Relaxed structures from a DFT study of Si on B's site next to Si on B's site in BAs (F-43m)

They can include metastable forms and reference structures, such as a clean host or a free molecule. Learned potentials proposed many of the starting structures, and made any amorphous part.

A periodic cell (As128B126Si2, charge +2), relaxed in r2SCAN:
256
Lattice="-9.5691 9.5691 9.5691 9.5691 -9.5691 9.5691 9.5691 9.5691 -9.5691" pbc="T T T"
As 10.768 8.358 -5.966
As 8.249 10.64 -5.851
B 9.572 4.767 -4.769
B 7.17 7.165 -4.773
B 11.968 7.167 -4.775
B 9.576 9.528 -4.737
B 7.133 11.972 -4.741
As 8.374 3.579 -3.581
As 5.974 5.972 -3.58
As 10.763 5.974 -3.582
As 8.366 8.344 -3.556
As 5.951 10.76 -3.558
B 9.569 2.388 -2.388
B 7.181 4.783 -2.39
B 11.957 4.783 -2.39
B 4.783 7.179 -2.391
B 9.572 7.162 -2.375
B 2.385 9.572 -2.387
B 7.173 9.567 -2.381
B 4.77 11.963 -2.376
As 8.375 1.195 -1.194
As 13.146 1.198 -1.2
As 5.99 3.59 -1.197
As 10.762 3.587 -1.195
As 15.491 3.621 -1.229
As 3.591 5.986 -1.196
As 8.374 5.974 -1.187
As 13.143 5.992 -1.198
As 5.978 8.371 -1.189
As 10.762 8.373 -1.191
As 3.58 10.765 -1.188
As 8.372 10.762 -1.19
As 5.986 13.149 -1.192
As 1.196 13.152 -1.197
As 3.616 15.519 -1.202
B 2.477 2.445 -0.052
B 9.568 0.004 0.004
B 7.181 2.393 -0.001
B 11.955 2.392 0
B 16.657 2.427 -0.034
B 4.806 4.804 -0.006
B 9.569 4.781 0.004
B 14.328 4.803 0
B 2.395 7.184 -0.004
B 7.183 7.181 0.001
B 0 9.571 0
B 4.783 9.571 0.002
B 2.388 11.96 0.004
B -0.001 14.344 0
B 2.433 16.7 0.008
As 8.375 -1.195 1.195
As 13.146 -1.2 1.198
As 1.448 1.196 1.196
As 5.991 1.196 1.196
As 10.761 1.196 1.196
As 15.519 1.196 1.196
As 3.63 3.618 1.198
As 8.375 3.587 1.197
As 13.146 3.592 1.194
As 1.197 5.998 1.196
As 5.993 5.991 1.197
As 10.762 5.981 1.196
As 3.589 8.378 1.196
As 8.375 8.375 1.196
As 1.192 10.765 1.196
As 5.98 10.765 1.196
As -1.197 13.151 1.199
As 3.589 13.152 1.196
As 1.197 15.532 1.196
As -1.32 17.813 1.321
B 9.569 -2.389 2.388
B 2.477 -0.052 2.445
B 7.181 -0.001 2.393
B 11.955 0 2.392
B 16.657 -0.034 2.427
Si -0.02 2.428 2.428
B 4.801 2.395 2.395
B 9.568 2.389 2.389
B 14.337 2.396 2.396
B 2.433 4.83 2.384
B 7.18 4.786 2.39
B 11.955 4.785 2.392
B -0.001 7.187 2.392
B 4.799 7.192 2.387
B 9.568 7.177 2.391
B -2.39 9.572 2.389
B 2.388 9.571 2.388
B 7.179 9.573 2.39
B 0 11.959 2.392
B 4.783 11.959 2.391
B -2.396 14.343 2.395
B 2.395 14.346 2.396
B 0.007 16.698 2.434
As 8.374 -3.581 3.58
As 5.99 -1.198 3.59
As 10.762 -1.195 3.587
As 15.491 -1.229 3.621
As 3.63 1.198 3.618
As 8.375 1.197 3.587
As 13.146 1.194 3.592
As 5.991 3.593 3.593
As 10.762 3.58 3.58
As 15.535 3.589 3.589
As -1.196 5.996 3.59
As 3.616 6.011 3.594
As 8.374 5.979 3.584
As 13.155 5.98 3.583
As 1.196 8.379 3.589
As 5.986 8.381 3.584
As -1.194 10.765 3.586
As 3.58 10.766 3.58
As -3.592 13.151 3.59
As 1.193 13.152 3.588
As -1.203 15.518 3.617
As 3.591 15.545 3.588
As 1.319 3.725 3.725
B 9.572 -4.769 4.768
B 7.181 -2.39 4.783
B 11.957 -2.391 4.783
B 4.806 -0.006 4.804
B 9.569 0.004 4.781
B 14.328 0 4.803
B 2.433 2.384 4.83
B 7.18 2.39 4.786
B 11.955 2.392 4.785
B -0.009 4.834 4.834
B 4.792 4.787 4.787
B 9.565 4.767 4.767
B 14.347 4.788 4.788
B -2.395 7.183 4.787
B 2.392 7.186 4.787
B 7.174 7.175 4.778
B 11.961 7.174 4.775
B -4.77 9.574 4.769
B -0.001 9.571 4.785
B 4.77 9.568 4.768
B -2.386 11.961 4.781
B 2.385 11.958 4.78
B 4.783 14.351 4.783
As 10.768 5.948 5.948
As 5.974 -3.58 5.972
As 10.763 -3.582 5.975
As 3.591 -1.196 5.986
As 8.374 -1.187 5.974
As 13.143 -1.198 5.992
As 1.197 1.196 5.998
As 5.993 1.196 5.991
As 10.762 1.196 5.981
As -1.196 3.59 5.996
As 3.616 3.594 6.011
As 8.374 3.584 5.979
As 13.155 3.583 5.98
As -3.585 5.979 5.979
As 1.198 6.013 6.013
As 5.984 5.983 5.983
As -1.195 8.377 5.982
As 3.586 8.379 5.981
As 8.373 8.371 5.965
As -3.576 10.765 5.97
As 1.193 10.765 5.98
As 5.951 10.77 5.95
As 3.573 13.16 5.97
B 9.56 7.127 7.127
B 7.133 9.559 7.134
B 7.17 -4.773 7.165
B 11.968 -4.775 7.167
B 4.783 -2.391 7.179
B 9.572 -2.375 7.162
B 2.395 -0.004 7.184
B 7.183 0.001 7.181
B -0.001 2.392 7.187
B 4.799 2.387 7.192
B 9.568 2.39 7.177
B -2.395 4.787 7.183
B 2.392 4.787 7.186
B 7.174 4.778 7.175
B 11.961 4.775 7.174
B -4.777 7.175 7.175
B -0.004 7.194 7.194
B 4.778 7.174 7.174
B -2.389 9.571 7.175
B 2.386 9.57 7.177
B -4.763 11.968 7.158
B 4.759 11.962 7.159
As 10.888 8.237 8.237
As 8.366 -3.556 8.344
As -5.939 10.764 8.344
As 10.768 -5.966 8.358
As 5.978 -1.19 8.371
As 10.762 -1.191 8.373
As 3.589 1.196 8.378
As 8.375 1.196 8.375
As 1.196 3.589 8.379
As 5.986 3.584 8.381
As -1.195 5.982 8.377
As 3.586 5.981 8.379
As 8.373 5.965 8.371
As -3.578 8.369 8.369
As 1.193 8.381 8.382
As 5.966 8.372 8.372
B 9.576 -4.737 9.528
Si 9.549 9.534 9.534
B 2.385 -2.387 9.572
B 7.173 -2.381 9.567
B 0 0 9.572
B 4.783 0.002 9.571
B -2.39 2.389 9.572
B 2.388 2.388 9.571
B 7.179 2.39 9.573
B -4.77 4.769 9.574
B -0.001 4.784 9.571
B 4.77 4.768 9.568
B 7.133 7.134 9.559
B -2.389 7.175 9.572
B 2.386 7.177 9.57
B -4.768 9.567 9.567
B 4.768 9.566 9.566
As 8.249 -5.851 10.64
As 5.951 -3.558 10.76
As 3.58 -1.188 10.765
As 8.372 -1.19 10.763
As 1.192 1.196 10.765
As 5.98 1.196 10.765
As -1.194 3.586 10.765
As 3.58 3.58 10.766
As -3.576 5.97 10.765
As 1.193 5.98 10.765
As 5.951 5.95 10.77
As -5.939 8.344 10.764
B 7.133 -4.741 11.972
B 4.77 -2.376 11.963
B 2.388 0.004 11.96
B 0 2.392 11.959
B 4.783 2.391 11.959
B -2.386 4.781 11.961
B 2.385 4.779 11.959
B -4.763 7.158 11.968
B 4.759 7.159 11.962
As 5.986 -1.192 13.149
As 1.196 -1.197 13.152
As -1.197 1.199 13.151
As 3.589 1.196 13.153
As -3.592 3.59 13.151
As 1.193 3.588 13.152
As 3.573 5.97 13.16
B -0.001 0 14.344
B -2.396 2.394 14.343
B 2.395 2.396 14.346
B 4.783 4.783 14.351
As 3.616 -1.202 15.519
As 1.197 1.196 15.532
As -1.203 3.617 15.518
As 3.591 3.588 15.545
B 2.433 0.008 16.7
B 0.007 2.434 16.698
As -1.32 1.321 17.813

A periodic cell (As128B126Si2, charge +1, net moment 1 μB), relaxed in r2SCAN:
256
Lattice="-9.5691 9.5691 9.5691 9.5691 -9.5691 9.5691 9.5691 9.5691 -9.5691" pbc="T T T"
As 8.277 8.289 -8.277
B 9.574 7.144 -7.142
B 7.141 9.574 -7.141
As 8.369 5.96 -5.959
As 13.154 5.978 -5.977
As 5.959 8.371 -5.959
B 4.785 4.788 -4.785
B 9.571 4.773 -4.772
B 7.174 7.176 -4.779
B 4.773 9.569 -4.773
B 4.787 14.347 -4.787
As 3.586 3.598 -3.587
As 8.375 3.585 -3.581
As 13.15 3.591 -3.59
As 5.98 5.983 -3.584
As 10.764 5.98 -3.585
As 3.582 8.374 -3.583
As 8.372 8.372 -3.585
As 5.982 10.762 -3.587
As 3.594 13.143 -3.595
B 4.827 2.432 -2.395
B 9.57 2.39 -2.389
B 14.344 2.397 -2.396
B 2.392 4.797 -2.392
B 7.193 4.8 -2.392
B 11.958 4.787 -2.391
B 4.785 7.181 -2.392
B 9.573 7.181 -2.391
B 2.39 9.568 -2.39
B 7.178 9.569 -2.392
B 4.788 11.954 -2.393
B 2.397 14.332 -2.397
As 8.376 1.197 -1.194
As 13.153 1.198 -1.198
As 1.196 3.604 -1.196
As 6.009 3.62 -1.19
As 10.765 3.589 -1.196
As 3.591 5.99 -1.194
As 8.382 5.99 -1.195
As 1.196 8.375 -1.196
As 5.981 8.375 -1.197
As 3.587 10.762 -1.198
As 1.196 13.146 -1.196
As 5.994 13.14 -1.198
As 3.626 15.496 -1.198
As 1.196 17.593 -1.196
As 3.719 1.321 -1.063
B 4.834 -0.004 0.042
B 9.57 0.001 -0.002
B 14.347 0.001 -0.001
B 7.186 2.397 0.004
B 11.96 2.39 -0.003
B 16.702 2.432 0.003
B 2.437 2.483 0.046
B -0.001 4.797 0
B 4.806 4.815 0.004
B 9.571 4.787 -0.001
B 2.392 7.182 0.001
B 7.184 7.186 -0.001
B 0.002 9.568 -0.002
B 4.78 9.568 -0.005
B 2.392 11.955 0
B 7.183 11.953 -0.002
B -0.006 14.332 0.005
B 4.809 14.324 0.003
B 2.449 16.617 0.058
As 3.597 -1.202 1.205
As 8.376 -1.191 1.194
As 13.154 -1.197 1.196
As 6.011 1.203 1.227
As 10.766 1.193 1.192
As 15.54 1.196 1.195
As -1.195 3.598 1.195
As 8.38 3.591 1.198
As 13.154 3.585 1.189
As 3.626 3.656 1.234
As 1.198 5.99 1.2
As 5.994 5.998 1.199
As 10.766 5.98 1.193
As -1.191 8.374 1.191
As 3.587 8.376 1.196
As 8.374 8.378 1.192
As 1.193 10.762 1.195
As 5.973 10.763 1.186
As -1.203 13.143 1.203
As 3.589 13.146 1.197
As 1.193 15.496 1.235
As 1.328 1.321 1.327
B 4.79 -2.399 2.398
B 9.57 -2.383 2.385
B 14.347 -2.393 2.394
B 2.433 -0.004 2.443
B 7.193 -0.001 2.408
B 11.961 0 2.391
B -0.003 2.432 2.436
B 4.799 2.404 2.407
B 9.571 2.383 2.386
B 14.35 2.393 2.392
B -2.394 4.788 2.393
B 2.396 4.815 2.414
B 7.18 4.787 2.392
B 11.959 4.772 2.38
B 0 7.181 2.393
B 4.785 7.183 2.393
B 9.567 7.175 2.388
B -2.381 9.569 2.381
B 2.387 9.568 2.389
B 7.161 9.568 2.376
B -0.001 11.954 2.396
B 4.781 11.956 2.389
B -2.396 14.347 2.395
B 2.395 14.324 2.417
As 8.369 -3.571 3.574
As 13.153 -3.586 3.589
As 1.196 -1.197 3.601
As 5.984 -1.193 3.592
As 10.765 -1.194 3.587
As -1.195 1.196 3.598
As 3.619 1.203 3.619
As 8.382 1.194 3.596
As 13.156 1.193 3.587
As -3.586 3.584 3.586
As 1.202 3.62 3.617
As 5.99 3.596 3.599
As 10.767 3.571 3.574
As -1.192 5.983 3.589
As 3.591 5.998 3.603
As 8.375 5.978 3.585
As 13.161 5.96 3.567
As -3.567 8.371 3.567
As 1.195 8.375 3.59
As 5.976 8.376 3.585
As -1.196 10.762 3.59
As 3.578 10.763 3.581
As 8.342 10.772 3.558
As 1.194 13.14 3.603
As -3.592 13.154 3.592
As 5.97 13.165 3.578
B -4.75 9.574 4.749
B 9.527 9.565 4.734
B 4.78 -4.782 4.786
B 9.565 -4.754 4.763
B 2.393 -2.394 4.79
B 7.176 -2.387 4.784
B 11.961 -2.388 4.784
B 0 0.001 4.791
B 4.8 -0.001 4.802
B 9.574 -0.001 4.788
B -2.392 2.393 4.788
B 2.395 2.397 4.794
B 7.18 2.387 4.788
B 11.961 2.385 4.781
B 0 4.801 4.801
B 4.783 4.787 4.789
B 9.565 4.755 4.76
B 11.955 7.144 4.75
B -2.387 7.176 4.783
B 2.39 7.186 4.793
B 7.171 7.171 4.779
B 0 9.569 4.786
B 4.767 9.568 4.769
B -2.39 11.962 4.786
B 2.389 11.953 4.791
B 7.162 11.973 4.77
As 8.335 -5.913 5.943
As 10.767 5.927 5.942
As -5.886 8.288 5.885
As 5.95 10.772 5.95
As 5.966 -3.571 5.978
As 10.763 -3.579 5.978
As 3.586 -1.191 5.985
As 8.373 -1.193 5.981
As 1.198 1.197 5.985
As 5.987 1.194 5.991
As 10.767 1.193 5.982
As -1.189 3.585 5.983
As 3.59 3.591 5.988
As 8.371 3.577 5.98
As -3.568 5.96 5.977
As 1.197 5.99 5.99
As 5.976 5.978 5.984
As -1.193 8.372 5.981
As 3.584 8.378 5.983
As 8.364 8.367 5.972
As -3.579 10.765 5.982
As 1.195 10.762 5.985
B 9.523 -7.086 7.132
B 9.511 7.048 7.119
B 7.126 9.565 7.135
B 7.155 -4.754 7.173
B 4.776 -2.383 7.178
B 9.568 -2.388 7.177
B 2.39 0.001 7.179
B 7.18 -0.001 7.182
B 0.003 2.39 7.178
B 4.778 2.383 7.18
B 9.569 2.386 7.177
B -2.38 4.772 7.179
B 2.391 4.787 7.179
B 7.152 4.755 7.174
B -4.751 7.144 7.182
B 0.001 7.181 7.182
B 4.779 7.175 7.175
Si -7.235 9.618 7.235
B -2.386 9.57 7.178
B 2.39 9.57 7.179
As 8.242 10.89 8.24
As 5.951 -5.95 8.367
As 3.578 -3.579 8.372
As 8.369 -3.579 8.371
As 1.196 -1.192 8.373
As 5.979 -1.194 8.374
As -1.192 1.193 8.372
As 3.583 1.193 8.374
As 8.374 1.193 8.375
As 1.196 3.589 8.373
As 5.966 3.571 8.375
As 8.334 5.927 8.376
As -1.193 5.98 8.372
As 3.585 5.98 8.374
As -3.576 8.373 8.373
As 1.196 8.377 8.373
As 5.967 8.373 8.373
Si -9.512 9.618 9.511
B 4.767 -4.769 9.569
B 2.387 -2.388 9.568
B 7.176 -2.388 9.569
B 0.001 0.001 9.568
B 4.782 0 9.569
B 2.388 2.39 9.568
B 7.172 2.385 9.57
B 0.001 4.787 9.567
B 4.772 4.773 9.567
B 7.142 7.144 9.564
B -2.388 7.175 9.571
B 2.391 7.181 9.565
As 5.98 -3.586 10.761
As 3.588 -1.197 10.762
As 1.193 1.197 10.762
As 5.979 1.193 10.765
As -1.198 3.591 10.758
As 3.58 3.585 10.763
As -3.585 5.978 10.762
As 1.195 5.99 10.756
As 5.959 5.96 10.769
B 2.391 4.8 11.945
B 4.786 -2.393 11.956
B 2.391 0.001 11.955
B -0.004 2.397 11.952
B 4.783 2.393 11.959
B -2.392 4.787 11.958
As 1.196 -1.197 13.145
As 3.587 1.196 13.148
As 1.19 3.62 13.129
B 2.394 2.432 14.31
As 1.063 1.321 15.419

A periodic cell (As128B126Si2), relaxed in r2SCAN:
256
Lattice="-9.5691 9.5691 9.5691 9.5691 -9.5691 9.5691 9.5691 9.5691 -9.5691" pbc="T T T"
B 9.555 9.566 -9.554
B 9.563 7.174 -7.175
As 8.369 5.979 -5.98
As 10.76 8.371 -5.983
As 8.366 10.764 -5.987
B 4.785 4.785 -4.786
B 7.17 7.176 -4.79
B 11.957 7.174 -4.789
B 4.789 9.57 -4.79
B 9.555 9.568 -4.798
B 7.174 11.961 -4.786
B 4.784 14.35 -4.776
As 3.593 3.592 -3.583
As 8.368 3.591 -3.583
As 5.98 5.98 -3.589
As 10.76 5.979 -3.593
As 3.598 8.373 -3.6
As 8.36 8.373 -3.6
As 5.978 10.765 -3.589
As 3.591 13.155 -3.583
B 9.568 2.392 -2.39
B 2.397 4.785 -2.396
B 7.176 4.79 -2.386
B 11.959 4.784 -2.396
B 4.787 7.177 -2.396
B 9.55 7.177 -2.411
B 7.172 9.569 -2.396
B 4.783 11.956 -2.386
B 2.391 14.354 -2.39
B 4.782 2.431 -2.343
As 3.585 1.199 -1.178
As 8.38 1.205 -1.175
As 1.207 3.576 -1.204
As 5.983 3.612 -1.168
As 10.765 3.59 -1.196
As 15.553 3.561 -1.23
As 3.594 5.98 -1.198
As 8.37 5.985 -1.197
As 5.979 8.373 -1.198
As 10.736 8.377 -1.23
As 3.589 10.761 -1.197
As 8.365 10.766 -1.198
As 5.976 13.134 -1.168
As 3.578 15.541 -1.175
As 1.172 17.939 -1.168
B 4.783 0 0.011
B 9.575 0.003 0.013
B 14.355 0 -0.001
B 2.394 2.389 0.009
B 7.178 2.4 0.013
B 11.963 2.392 -0.001
B 16.748 2.385 -0.006
B 14.351 4.74 -0.039
B 4.787 4.797 0.015
B 9.568 4.787 -0.001
B 2.398 7.174 -0.006
B 7.176 7.179 -0.001
B 11.916 7.176 -0.039
B 0.042 9.57 -0.039
B 4.783 9.567 -0.001
B 9.561 9.572 -0.006
B 7.172 11.949 0.016
B 2.391 11.959 -0.001
B 4.78 14.346 0.013
B 2.383 16.743 0.013
As 3.587 -1.199 1.202
As 8.372 -1.193 1.202
As 13.165 -1.194 1.203
As 17.932 -1.198 1.203
As 1.2 1.187 1.201
As 5.983 1.196 1.202
As 10.768 1.199 1.202
As 15.549 1.195 1.193
As -1.167 3.562 1.189
As 3.597 3.583 1.201
As 8.375 3.593 1.202
As 13.157 3.586 1.196
As 1.221 5.95 1.189
As 5.981 5.99 1.203
As 10.761 5.981 1.196
As 3.588 8.373 1.193
As 8.371 8.373 1.193
As 1.197 10.765 1.196
As 5.978 10.756 1.203
As -1.198 13.16 1.196
As 3.584 13.153 1.202
As 1.19 15.546 1.202
B 4.783 -2.392 2.396
B 9.565 -2.387 2.395
B 14.358 -2.392 2.391
B 2.393 -0.005 2.394
B 7.176 0 2.396
B 11.965 0.002 2.394
B 16.739 -0.001 2.391
B 0.013 2.378 2.392
B 4.789 2.39 2.395
B 9.566 2.391 2.397
B 14.353 2.392 2.39
B -2.355 4.739 2.391
B 2.406 4.771 2.392
B 7.178 4.789 2.394
B 11.954 4.778 2.396
B 0.044 7.138 2.391
B 4.784 7.183 2.391
B 9.567 7.178 2.39
B 2.392 9.568 2.39
B 7.175 9.563 2.391
B 0.005 11.968 2.396
B 4.781 11.957 2.394
B 2.392 14.355 2.397
As 5.979 -1.196 3.587
As 10.768 -1.194 3.586
As 15.548 -1.196 3.586
As 3.587 1.196 3.586
As 8.372 1.196 3.586
As 13.159 1.198 3.589
As 1.195 3.588 3.587
As 5.981 3.592 3.586
As 10.761 3.586 3.586
As 15.547 3.585 3.587
As -1.197 5.98 3.6
As 3.588 5.986 3.582
As 8.373 5.983 3.589
As 13.151 5.975 3.585
As 1.198 8.374 3.587
As 5.979 8.373 3.586
As 10.761 8.372 3.587
As -1.192 10.771 3.585
As 3.586 10.763 3.589
As 8.37 10.76 3.582
As -3.589 13.161 3.587
As 1.198 13.16 3.586
As 5.977 13.154 3.586
As -3.59 8.373 4.155
B 7.176 -2.393 4.78
B 11.973 -2.392 4.772
B 4.782 0.001 4.78
B 9.571 0.003 4.78
B 2.388 2.395 4.777
B 7.178 2.395 4.78
B 11.962 2.395 4.784
B 0 4.784 4.792
B 4.784 4.797 4.772
B 9.571 4.787 4.784
B 2.392 7.178 4.783
B 7.176 7.182 4.779
B 11.956 7.178 4.793
B 0.003 9.568 4.793
B 4.783 9.564 4.779
B 9.567 9.568 4.783
B 7.175 11.949 4.771
B -2.395 11.965 4.793
B 2.388 11.959 4.784
B -0.004 14.351 4.784
B 4.781 14.351 4.78
B -2.314 7.097 4.992
B -4.866 9.649 4.992
As 5.98 -3.593 5.971
As 10.783 -3.592 5.958
As 3.583 -1.196 5.971
As 8.376 -1.197 5.971
As 1.175 1.199 5.958
As 5.979 1.201 5.971
As 10.767 1.197 5.976
As -1.203 3.585 5.986
As 3.584 3.608 5.958
As 8.373 3.592 5.976
As 1.198 5.986 5.986
As 5.979 5.992 5.969
As 10.761 5.984 5.986
As 3.587 8.374 5.98
As 8.372 8.372 5.98
As 1.198 10.762 5.986
As 5.98 10.754 5.969
As 3.586 13.154 5.976
As -3.591 5.92 6.06
As -6.042 8.371 6.06
As -1.137 8.375 6.06
As -3.588 10.826 6.06
B 7.181 -4.813 7.137
B 9.596 -2.398 7.137
B 2.363 0.006 7.137
B 4.777 2.421 7.137
B 4.784 -2.392 7.167
B 7.175 -0.001 7.167
B 11.977 0 7.158
B -0.007 2.391 7.173
B 9.569 2.393 7.173
B -2.392 4.745 7.226
B 2.392 4.79 7.173
B 7.175 4.802 7.158
B -4.794 7.168 7.209
B 0.038 7.175 7.226
B 4.783 7.18 7.173
B 9.563 7.176 7.183
B -7.217 9.571 7.226
B -2.385 9.578 7.209
B 2.396 9.569 7.183
B 7.175 9.566 7.173
B 4.783 11.944 7.158
As 8.418 -3.634 8.285
As 10.792 -1.201 8.339
As 3.541 1.242 8.285
As 5.975 3.616 8.339
As 3.588 -3.588 8.364
As 5.979 -1.196 8.363
As 8.371 1.195 8.364
As 1.183 3.6 8.366
As 10.763 3.587 8.373
As -1.195 5.978 8.391
As 3.587 5.988 8.371
As 8.368 5.982 8.372
As -3.59 8.373 8.389
As 1.218 8.376 8.401
As 5.979 8.373 8.372
As 3.591 10.764 8.372
As 8.372 10.758 8.371
B 7.246 -2.463 9.454
B 4.713 0.071 9.453
B 7.177 2.436 9.53
B 9.584 -4.801 9.552
B 2.375 2.408 9.552
B -0.005 4.788 9.578
B 4.78 4.792 9.563
B 9.565 4.785 9.568
B -2.394 7.177 9.58
B 2.404 7.18 9.585
B 7.173 7.176 9.569
As 6.118 -3.722 10.628
As 8.505 -1.334 10.628
As 3.454 -1.058 10.628
As 5.841 1.33 10.628
As 1.169 1.226 10.758
As -1.207 3.594 10.77
As 3.557 3.615 10.758
As -3.593 5.981 10.771
As 1.19 5.99 10.77
As 5.979 5.981 10.763
Si 5.087 -2.089 11.832
Si 6.872 -0.303 11.832
B 2.346 0.039 11.96
B -0.016 2.406 11.961
B 4.744 2.438 11.96
B -2.399 4.787 11.964
B 2.377 4.799 11.961
B 7.174 4.785 11.959
As 3.587 1.196 13.169
As 1.195 3.589 13.156
As -5.982 5.981 13.155
As -1.197 5.98 13.156
As 3.593 5.982 13.151
B 0.002 4.781 14.346
B 2.39 2.393 14.361
As -1.194 3.569 15.527
As 1.191 1.19 15.555
B -0.002 2.387 16.742
